Computed values

PBEsol+D3(BJ) predicts that a CdO(0001) slab in P6_3/m (t_film = 7.4 Å) has a CBM depth below vacuum of 4.75 eV.
PET-OMAD-S (machine-learned potential) predicts that the (100) surface of Ta2Nb4CN5 in C2/m (16.9 Å film) has a specific surface energy of 2.28 J m-2.
optB88-vdW predicts that the neutral Ru_W defect in Ta2WRu in Fm-3m (relative to the pure elements, supercell of 32 atoms) (remark: doubtful: it includes the strain energy of another functional's geometry) has a ΔEf of -0.30 eV.
rMS-RPBEl predicts that the Au_Pd defect (13-fold site) in Pd8SnAs2 in P-1 (substitution level 1/24) (remark: doubtful: it includes the strain energy of another functional's geometry) has a substitution energy E_sub of 0.41 eV.
BEEF-vdW predicts that the neutral He_i defect in TiNi7 in P-6m2 (Ni-rich case, periodic cell with 24 atoms) (remark: doubtful: it includes the strain energy of another functional's geometry) has a ΔEf of 5.11 eV.
DFT-r2SCAN gives a neutral Pd-on-Ga antisite in Y2Pd2Ga in P4/mbm (30-atom cell) a mean outward relaxation of the nearest neighbours around the defect of 0.209 Å and a maximum atomic displacement in the host lattice of 0.238 Å.
MACE-MPA-0 (machine-learned potential) gives the Sb_Si defect (site 1 of 6) in PdNi2Si3 in P4mm (substitution level 1/24) a substitution energy E_sub of 1.36 eV.
N12 gives a ScInAl(11-20) slab in P-6m2 (t_film = 9.3 Å) a WF of 3.82 eV.
DFT-r2SCAN predicts that the (010) surface of Mg2AgInS4 in Cm (8.1 Å film) has a theoretical electronic band gap of 1.92 eV.
DFT-PBEsol gives K2NaNbO4 in I-4 a formation energy from the elements of -2.21 eV/atom.
DFT-r2SCAN gives a ScZrRuCo(110) slab in P4mm (t_film = 4.5 Å) a net magnetization of 0.05 μB per atom.
mBEEF predicts that a GeSi3C(11-20) slab in R-3m (t_film = 7.2 Å) (remark: doubtful: it includes the strain energy of another functional's geometry) has a specific surface energy of 1.20 J m-2.